Computed values

Crystal; Space group; Functional; E_f [eV per atom]
Sn2In2Rh3; R-3m; DFT-r2SCAN; -0.47
La2IrPdP2; P-6m2; DFT-r2SCAN; -1.37